First-principles data

formula; space group; method; remark; total magnetic moment per atom [μ_B/atom]
CuFeS2; R3m; DFT-r2SCAN; -; 0.00
Sm3TiBi5; P63/mcm; r²SCAN+rVV10; 4f moments left out; 0.00
MnF4; Pmmn; r²SCAN+U; -; 0.00
Co3OF5; Cm; DFT-r2SCAN; -; 0.22
InGePN4; I-4; DFT-r2SCAN; -; 0.00
MgAlO(PO4); C2/c; DFT-r2SCAN; -; 0.00
K4Cu2Sb3Te8; R-3m; DFT-r2SCAN; -; 0.00
YCo4B4; P42/nmc; DFT-PBEsol; -; 0.00
Tl2AgNiF5; P4/mmm; r²SCAN+U; -; 0.00
Ba2Ag5BiTe6; C2/m; r²SCAN+rVV10; -; 0.00
CrRuO4; I41md; DFT-r2SCAN; -; 0.37
Hf3VNi2Si4; Cm; DFT-r2SCAN; -; 0.00
Ni2Ga2S5; P-3m1; DFT-r2SCAN; -; 0.00
LuYO2Cl2; Pmmn; DFT-r2SCAN; -; 0.00
Cs2LiBr3; Pmmm; r²SCAN+rVV10; -; 0.00
CsRu2O5F; Imma; DFT-r2SCAN; -; 0.01